We ran DD-RSH-CAM on ScGa2AlN4 [P3m1] (-4.5% biaxial strain in the (0001) plane, other dimensions held) and found that its calculated smallest direct gap is 4.675 eV.

When h-boron nitride is calculated with r2SCAN+rVV10, the lattice constant a is 2.501 Å, the density is 2.332 g/cm³, the mean distance to the nearest neighbour is 1.444 Å and the shortest distance from B to another atom is 1.444 Å. In the lab, it shows a = 2.504, c = 6.66 Å (h-BN, 298 K, X-ray structural analysis) and a density of 2.29 g/cm³ (hexagonal, specific gravity, displacement).